Computed values

When the etch step (*Ge)SiH3 + H2O(g) → *GeH + SiH3(OH)(g) (H2O breaking the last Si-Ge back bond) on slab of Ge(111) whose top-layer atoms are each capped with one H (1.25 nm² surface cell) is calculated with HSE06-D3(BJ)//r2SCAN+rVV10 with a CCSD(T) cluster correction (remark: r2SCAN+rVV10 missed its lab check on barriers), the intrinsic activation barrier (referenced to the adsorbed reactants) is 1.37 eV, the transition state energy ETS referenced to the free reactants is 1.27 eV, the reverse activation barrier with respect to the adsorbed final state is 1.85 eV and the overall reaction barrier, taken as the greatest climb from any state to a later one on the energy profile including desorption is 1.37 eV.